Calculated properties

With HSE06 ΔSCF on r2SCAN geometries, we obtain for a Ga atom (neighbours O at 1.78, 1.84, 1.88 and 2.09 Å; nearest metal Ga at 3.11 Å; 1.68 Å from the defect) at an O vacancy (charge +2; the missing O was bonded to 3 Ga; nearest metals Ga at 1.7 Å, Ga at 2.4 Å, Ga at 2.7 Å, Ga at 2.9 Å and Ga at 3.2 Å) in Ga-Zn-O in the amorphous phase (Ga:Zn at. ratio 5:1) (remark: not checked against measurements; a learned potential made the glass; without the cell's charged background, about 0.2 eV higher per unit of positive charge) a Ga 2p core-level shift (CLS) from the mean Ga binding energy in the pristine film of 0.48 eV. With HSE06 ΔSCF on r2SCAN geometries, we obtain for a Ga atom (neighbours O at 1.90, 1.95, 1.95 and 2.01 Å; H at 1.59 Å; nearest metal Ga at 2.92 Å; 1.59 Å from the defect) at interstitial H (charge -1; as H on metal; nearest metals Ga at 1.6 Å, Zn at 2.5 Å, Zn at 3.0 Å, Zn at 3.1 Å and Zn at 3.2 Å) in Ga-Zn-O in the amorphous phase (Ga:Zn at. ratio 2:1) (remark: not checked against measurements; a learned potential made the glass; usually not the lowest form at this charge; without the cell's charged background, about 0.2 eV higher per unit of positive charge) a Ga 2p core-level shift (CLS) from the mean Ga binding energy in the pristine film of -0.85 eV. With HSE06 ΔSCF on r2SCAN geometries, we obtain for Ir on Ga's site in beta-Ga2O3 (C2/m) (charge 0, on the Ga site with 6 O at 1.94 to 2.07 Å, atom: Ga with 6 O at 1.93 to 2.06 Å, 3.1 Å from the defect) (remark: such values missed their lab check, which had only other elements) a Ga 2p XPS chemical shift vs. the equivalent site in the defect-free crystal of -0.13 eV and a Ga 2p core-level binding energy shift relative to the average over Ga sites in the perfect crystal of -0.17 eV. With r2SCAN ΔSCF on HSE06 geometries, we obtain for a Ga atom (bonded to 3 N at 1.93 to 1.94 Å; 2.0 Å from the defect's centre; 1.0 Å into the GaN from the interface at the Ga face (0001) of GaN) at an N vacancy (charge +1; 1.6 Å into the GaN from the interface at the Ga face (0001) of GaN) in a stack of pseudomorphic Al0.25Ga0.75N layer on a GaN(0001) substrate (remark: atoms' shifts narrowly missed their lab check; one small model of the interface; the alloy is an ordered stand-in) a Ga 2p binding energy minus its average over interior sites of the GaN without the defect of 0.59 eV. With PBEsol ΔSCF on HSE06 geometries, we obtain for a Ga atom (bonded to 3 N at 1.97 to 2.07 Å and 1 Ga at 2.65 Å; 1.9 Å from the defect's centre; 4.5 Å into the GaN from the interface) (the lower in binding energy of 2 such) at an N vacancy (charge -1; 3.4 Å into the GaN from the interface) in a stack of SiO2/GaN(1-100) (remark: atoms' shifts narrowly missed their lab check; one small model of the interface) a ΔBE (Ga 2p, same atom, with defect minus without) of -0.89 eV, an initial-state contribution to the Ga 2p core-level shift relative to the same atom without the defect of -0.44 eV and a final-state term of ΔEB(Ga 2p) relative to the same atom in the defect-free model of -0.45 eV. Calculations on the Y_Zr-Ga_Zr complex in baddeleyite (ZrO2) (charge -2, atom: Ga with 6 O at 1.91 to 2.18 Å, part of the defect) with r2SCAN ΔSCF (remark: such values missed their lab check, which had only other elements) yield a Ga 2p binding energy minus that of gallium substituting for zirconium in charge state -1 of -0.27 eV, an initial-state contribution to the Ga 2p core-level shift relative to substitutional Ga on the Zr site in charge state -1 of -0.28 eV and a final-state relaxation contribution to the Ga 2p BE shift (reference: Ga on the Zr sublattice at charge -1) of 0.01 eV. Calculations on a Ga atom (with a share of the trapped electrons; neighbours O at 1.89, 1.89 and 1.91 Å; nearest metal Ga at 2.38 Å; 1.74 Å from the defect) at an O vacancy holding one H (charge -1; as H on metal; the missing O was bonded to 2 Ga and 1 Zn; nearest metals Ga at 1.5 Å, Ga at 1.7 Å, Zn at 2.3 Å, Ga at 3.2 Å and Ga at 3.3 Å) in amorphous In-Ga-Zn-O (In:Ga:Zn = 1:3:2) with r2SCAN ΔSCF (remark: not checked against measurements; a learned potential made the glass; metals trap two of the electrons, and in HSE06 such forms are almost never as stable as charge +1; without the cell's charged background, about 0.2 eV higher per unit of positive charge) yield a Ga 2p core-level shift (CLS) from the mean Ga binding energy in the pristine film of -0.45 eV. With r2SCAN ΔSCF, we obtain for C on As's site next to S on As's site in zinc-blende GaAs (F-43m) (charge 0, atom: Ga with 1 C at 2.02 Å, 2 As at 2.49 Å and 1 S at 2.69 Å, 2.0 Å from the defect) (remark: such values missed their lab check, which had only other elements; one k-point can split like atoms by about 0.3 eV) a Ga 2p core-level shift relative to the perfect crystal of 0.30 eV, an initial-state contribution to the Ga 2p core-level shift relative to the perfect crystal of 0.17 eV and a core-hole screening component of the gallium 2p XPS chemical shift vs. the defect-free crystal of 0.13 eV. With HSE06 ΔSCF on r2SCAN geometries, we obtain for a Ga atom (with a share of the trapped electrons; neighbours O at 1.83, 1.84 and 1.93 Å; nearest metal Ga at 2.35 Å; 1.66 Å from the defect) at an O vacancy holding one H (charge -1; as H on metal; the missing O was bonded to 3 Ga; nearest metals Ga at 1.7 Å, Ga at 2.0 Å, Ga at 2.2 Å, Ga at 3.0 Å and Zn at 3.3 Å) in a-InGaZnO4 (cooling rate 3 K/ps) (remark: not checked against measurements; a learned potential made the glass; metals trap two of the electrons, and in HSE06 such forms are almost never as stable as charge +1; without the cell's charged background, about 0.2 eV higher per unit of positive charge) a Ga 2p core-level shift (CLS) from the mean Ga binding energy in the pristine film of -0.47 eV. Calculations on a Ga atom (neighbours O at 1.90, 1.94, 1.95, 2.17 and 2.33 Å; H at 1.58 Å; nearest metal Ga at 2.96 Å; 1.58 Å from the defect) at an O vacancy holding one H (charge -1; as H on metal; the missing O was bonded to 4 Ga; nearest metals Ga at 1.4 Å, Ga at 1.8 Å, Ga at 2.3 Å, Ga at 2.5 Å and Ga at 3.3 Å) in In-Ga-O in the amorphous phase (In:Ga at. ratio 1:5) with r2SCAN ΔSCF (remark: not checked against measurements; a learned potential made the glass; it may ionize in a larger cell; metals trap two of the electrons, and in HSE06 such forms are almost never as stable as charge +1; without the cell's charged background, about 0.2 eV higher per unit of positive charge) yield a Ga 2p core-level shift (CLS) from the mean Ga binding energy in the pristine film of -0.93 eV. Calculations on a Ga atom (neighbours O at 1.92, 1.94, 2.00 and 2.01 Å; H at 1.56 Å; nearest metal Ga at 2.89 Å; 1.56 Å from the defect) at interstitial H (charge -1; as H on metal; nearest metals Ga at 1.6 Å, In at 2.5 Å, Ga at 2.7 Å, Ga at 2.8 Å and In at 3.5 Å) in amorphous In-Ga oxide (In:Ga = 1:2) with LAK ΔSCF on r2SCAN geometries (remark: not checked against measurements; a learned potential made the glass; usually not the lowest form at this charge; includes a lasting rearrangement of the glass; without the cell's charged background, about 0.2 eV higher per unit of positive charge) yield a Ga 2p core-level shift (CLS) from the mean Ga binding energy in the pristine film of -0.47 eV. With LAK ΔSCF on r2SCAN geometries, we obtain for a Ga atom (neighbours O at 1.84, 1.86 and 1.94 Å; H at 1.58 Å; nearest metal Ga at 3.09 Å; 1.58 Å from the defect) at an O vacancy holding one H (charge +1; as H on metal; the missing O was bonded to 2 Ga and 1 Zn; nearest metals Ga at 1.7 Å, Ga at 2.2 Å, Zn at 2.7 Å, Ga at 2.9 Å and Ga at 3.5 Å) in amorphous In-Ga-Zn-O (In:Ga:Zn = 1:4:1) (remark: not checked against measurements; a learned potential made the glass; without the cell's charged background, about 0.2 eV higher per unit of positive charge) a Ga 2p core-level shift (CLS) from the mean Ga binding energy in the pristine film of 0.15 eV.